When InAl2P2As in I-4m2, no. 119 is calculated with HISS, the computed E_g (direct) is 2.825 eV and the directional harmonic mean hole mass ⟨1/m_h*⟩⁻¹ is 0.286 m₀. We ran DFT (r2SCAN) on the (100) face of Ba4SbI5 in C2/m, no. 12 (10.1-Å-thick slab) and found that its computed E_g (direct) is 1.784 eV. We ran hybrid DFT (HSE06) on Pb3S2Te in C2/c, no. 15 and found that its computed E_g (direct) is 1.017 eV. When the (100) surface of RbCuO2 in Cmcm (7.3 Å film) is calculated with HISS, the computed E_g (direct) is 3.458 eV. When the (11-20) face of PbSnTe2 in R3m, no. 160 (6.6-Å-thick slab) is calculated with MS2, the computed E_g (direct) is 0.695 eV. We ran hybrid DFT (HSE06) on the (100) face of AgCuIn2S4 in I-42m, no. 121 (8.5-Å-thick slab) and found that its computed E_g (direct) is 1.509 eV. When a two-dimensional structure of MgSn2O3 in Pmm2, no. 25 (2 layers thick) is calculated with r2SCAN+D3(BJ), the computed E_g (direct) is 1.884 eV. When MgPb3S4 in R-3m, no. 166 is calculated with DFT (r2SCAN), the computed E_g (direct) is 1.039 eV.